DFT results

When Na3Y3US8 [R-3m] is calculated with DFT (r2SCAN), the atomic volume is 24 A^3/atom.